Task: estimate the ωB97X-D3(BJ) result for gaseous La(vinyl)3⁺ (doublet, rearranged, cation of: trivinyllanthanum).
Answer: shortest lanthanum–carbon distance 2.376 Å